Computed values

| Compound | Case | Method | Remark | Result |
|---|---|---|---|---|
| gaseous ZrCl(OEt) | name: chloro(ethoxo)zirconium | r2SCAN-D4//ωB97X-D3(BJ) | not checked against measurements | anion vertical detachment energy 0.92 eV |
| gaseous CdO | name: cadmium monoxide | B2GP-PLYP-D3(BJ)//ωB97X-D3(BJ) | not checked against measurements | anion vertical detachment energy 1.85 eV |
| gaseous MnMe | name: methylmanganese | r2SCAN-D4//ωB97X-D3(BJ) | not checked against measurements | anion vertical detachment energy 0.74 eV |
| gaseous Rh(Me-amd)(CO) | name: carbonyl(N,N'-dimethylacetamidinato)rhodium | r2SCAN-D4//ωB97X-D3(BJ) | not checked against measurements; lacks the spin-orbit correction | anion vertical detachment energy 1.80 eV |
| gaseous NF2Br | name: bromodifluoroamine | CCSD(T)//ωB97X-D3(BJ) | not checked against measurements; not a one-electron transition, so may not be a spectrum's first strong band | vertical detachment energy of the anion (weakly bound fragments) 3.35 eV |
| gaseous Hf(NH2)2 | name: diamidohafnium | CCSD(T)//ωB97X-D3(BJ) | not checked against measurements; more diffuse functions might bind the anion more | anion vertical detachment energy 0.18 eV |
| gaseous SiH3(iPr-amd) | name: (N,N'-diisopropylacetamidinato)silane | ωB97M-V//ωB97X-D3(BJ) | not checked against measurements; the ion is at best metastable | anion vertical detachment energy 0.70 eV |
| gaseous PtI | name: platinum monoiodide | r2SCAN-D4//ωB97X-D3(BJ) | not checked against measurements; includes a large, rough spin-orbit shift; an electronic state is unsure; probably a little low, as the bonds to iodine come out too short | anion vertical detachment energy 2.09 eV |
| gaseous RhO2 | name: rhodium dioxide | ωB97M-V//ωB97X-D3(BJ) | not checked against measurements; the double hybrid and the other functionals disagree | anion vertical detachment energy 2.80 eV |
| gaseous ScBr | name: scandium monobromide | PBE0-D3(BJ)//ωB97X-D3(BJ) | not checked against measurements | anion vertical detachment energy 1.17 eV |
| gaseous CF3CF=CHF | name: (Z)-1,2,3,3,3-pentafluoropropene | B2GP-PLYP-D3(BJ)//ωB97X-D3(BJ) | not checked against measurements; the ion is twisted about the double bond; the ion is at best metastable | anion vertical detachment energy 1.48 eV |
| gaseous HfCpH | name: (cyclopentadienyl)hydridohafnium | r2SCAN-D4//ωB97X-D3(BJ) | not checked against measurements | anion vertical detachment energy 0.42 eV |
| gaseous CHCl2Br | name: bromodichloromethane | ωB97M-V//ωB97X-D3(BJ) | not checked against measurements; spin-contaminated | vertical detachment energy of the anion (weakly bound fragments) 3.75 eV |
| gaseous RuCl3Br | name: bromotrichlororuthenium | r2SCAN-D4//ωB97X-D3(BJ) | not checked against measurements | anion vertical detachment energy 4.27 eV |
| gaseous SiF3(OEt) | name: ethoxytrifluorosilane | ωB97M-V//ωB97X-D3(BJ) | not checked against measurements; the ion is at best metastable | anion vertical detachment energy 1.65 eV |
| gaseous MoO(NH2)2 | name: diamidooxomolybdenum | r2SCAN-D4//ωB97X-D3(BJ) | not checked against measurements | anion vertical detachment energy 0.90 eV |
| gaseous CF3OCF=CF2 | name: perfluoro(methyl vinyl ether) | B2GP-PLYP-D3(BJ)//ωB97X-D3(BJ) | not checked against measurements | anion vertical detachment energy 2.42 eV |
| gaseous SiF3(NHMe) | name: trifluoro(methylamino)silane | B2GP-PLYP-D3(BJ)//ωB97X-D3(BJ) | not checked against measurements; the ion is at best metastable | anion vertical detachment energy 1.71 eV |
| gaseous CF3CH=CF2 | name: 1,1,3,3,3-pentafluoropropene | r2SCAN-D4//ωB97X-D3(BJ) | not checked against measurements | anion vertical detachment energy 1.66 eV |
| gaseous RuOI | name: iodooxoruthenium | CCSD(T)//ωB97X-D3(BJ) | not checked against measurements; probably a little low, as the bonds to iodine come out too short | anion vertical detachment energy 3.10 eV |
| gaseous NiH2 | name: nickel dihydride | CCSD(T)//ωB97X-D3(BJ) | not checked against measurements | anion vertical detachment energy 1.87 eV |
| gaseous SiCl2(NMe2)2 | name: dichlorobis(dimethylamino)silane | B2GP-PLYP-D3(BJ)//ωB97X-D3(BJ) | not checked against measurements; the ion is at best metastable | anion vertical detachment energy 1.92 eV |
| gaseous TaMe4 | name: tetramethyltantalum | PBE0-D3(BJ)//ωB97X-D3(BJ) | not checked against measurements | anion vertical detachment energy 0.46 eV |
| gaseous Ru(C6H6)2 | name: bis(benzene)ruthenium | ωB97M-V//ωB97X-D3(BJ) | not checked against measurements; the ion is at best metastable | VDE (rearranged anion) 0.87 eV |